[rSCAN] magnesium oxide (space group R-3m), +1% (0001) biaxial strain: theoretical minimum direct band gap = 4.671 eV [lab value: unstrained MgO (cubic, Fm-3m): band gap = 7.5 eV]
[GGA-PBEsol] cubic BaZrO3 (space group Pm-3m), +2.25% uniaxial strain along [001], other dimensions held (remark: doubtful): reciprocal of the direction-averaged inverse hole effective mass = 1.226 m_e
[DFT-LDA] InCdGaO4 (space group R3m), external pressure of 7.5 GPa: reciprocal of the direction-averaged inverse hole effective mass = 1.185 m_e
[GGA-PBE] Mg2Li (space group P6_3/mmc), +2% [0001] uniaxial strain: ΔE vs. the undeformed cell = 1.453 meV/atom, σ (uniaxial, tension positive) = 1.280 GPa